Computed values

Calculations on RuAl [Pm-3m] (in tension along [111], other stresses relaxed) with r2SCAN meta-GGA (remark: run without spin, though a magnetic state lies lower at the highest stress; past the first instability in r2SCAN) yield a Ru-Al bond length (most elongated bond of this type) under a tensile strain of 30% of 3.356 Å.